First-principles data

At the GGA-PBEsol level, Ruddlesden-Popper Sr4Hf3O10 (stress-free) (remark: not checked against measurements; the Ruddlesden-Popper cell can't hold tilts that may lower it) shows an energy relative to 3 perovskite SrHfO3 + 1 rock-salt SrO of 67.5 meV per formula unit.